At the r2SCAN level, a neutral Y vacancy defect (v_Y) in YZr₂Ni₉ (P4/mmm) (vs. pure elements, 48 atoms/cell) shows a ΔEf of 3.68 eV.

At the PBEsol level, a neutral Al-on-As antisite (next to 1 Al and 3 Ga) in Ga2Al2N3As (P1) (32-atom cell, from the pure elements) shows a ΔEf of 2.23 eV.

According to PBEsol, neutral antisite Ag on the Pd sublattice (Ag_Pd) (site 1 of 4) in ScPd₉Ag₂ (P4/mmm) (vs. pure elements, 24 atoms/cell) has a ΔEf of 0.51 eV.

According to HSE06, a neutral Cu vacancy (next to 3 Ca, 3 Cu and 4 Ga) in Ca3Cu8Ga3 (P-1) (28-atom cell, from the pure elements) (remark: doubtful: it includes the strain energy of another functional's geometry) has a ΔEf of 0.72 eV.

According to PBEsol+D3, a neutral Ga vacancy defect (v_Ga) (site 2 of 8) in Ga₈Se₃S₅ (P1) (vs. pure elements, 32 atoms/cell) (remark: doubtful: it includes the strain energy of another functional's geometry) has a ΔEf of 2.25 eV.

According to SevenNet-l3i5 (machine-learned potential), a neutral As vacancy in Y8As3Te4Se (R-3m) (32-atom cell, from the pure elements) has a ΔEf of 3.75 eV.

At the PBEsol level, a neutral O vacancy defect (v_O) (next to 3 Mg and 1 Zn) in MgZnO₂ (P6₃mc) (vs. pure elements, 32 atoms/cell) shows a ΔEf of 5.36 eV.

According to HSE06, a neutral O interstitial (Oᵢ) in ScGa₄Al₃N₈ (Cm) (vs. pure elements, 32 atoms/cell) has a ΔEf of 0.45 eV.

According to r²SCAN+D3(BJ), a neutral Br self-interstitial (Brᵢ) in TlGeSbBr₆ (P312) (vs. pure elements, 27 atoms/cell) has a ΔEf of 0.51 eV.

According to r²SCAN+rVV10, a neutral Sn vacancy defect (v_Sn) (next to 1 Ge and 3 Si) in Sn₃Ge₃Si₁₀ (Cm) (vs. pure elements, 32 atoms/cell) has a ΔEf of 3.39 eV.

According to LDA, neutral antisite Ga on the La sublattice (Ga_La) in La₂YGaN (P4/mmm) (vs. pure elements, 30 atoms/cell) (remark: doubtful: it includes the strain energy of another functional's geometry) has a ΔEf of 2.41 eV.

At the HSE06 level, a neutral Sn vacancy (next to 1 As, 2 S and 3 Te) in Sn4AsTe2S (P2/m) (32-atom cell, from the pure elements) (remark: doubtful: it includes the strain energy of another functional's geometry) shows a ΔEf of 0.54 eV.

According to HSE06, a neutral Zn vacancy defect (v_Zn) in NbPd₆Zn (P4/mmm) (vs. pure elements, 32 atoms/cell) (remark: doubtful: it includes the strain energy of another functional's geometry) has a ΔEf of 3.06 eV.

According to PET-OMAD-S (machine-learned potential), a neutral Pt vacancy defect (v_Pt) (next to 8 Pt and 4 Rh) in RhPt₆Au (P4/mmm) (vs. pure elements, 32 atoms/cell) has a ΔEf of 1.20 eV.

At the HSE06 level, a neutral Pd vacancy defect (v_Pd) (next to 12 Pd) in Pd₇Te (Fm3̄m) (32-atom host supercell, Te-rich regime) (remark: doubtful: it includes the strain energy of another functional's geometry) shows a ΔEf of 1.00 eV.

At the PBEsol level, a neutral Au vacancy defect (v_Au) in Au₂AgSn (P4/mmm) (vs. pure elements, 32 atoms/cell) shows a ΔEf of 0.57 eV.